Computed values

Q: What does r2SCAN meta-GGA give for merwinite (tricalcium magnesium disilicate)?
A: The clamped-ion dielectric permittivity ε(∞) is 3.04, the ionic dielectric constant ε_ion is 12.8, the refractive index is 1.74, the birefringence δ is 0.024, the below-bandgap Fresnel reflectance is 0.073 and the αe is 15.8 Å³ per formula unit.
Experimentally, it has a refractive index of 1.712 (merwinite, at 589 nm) and a size of the birefringence of 0.01 (merwinite, at 589 nm).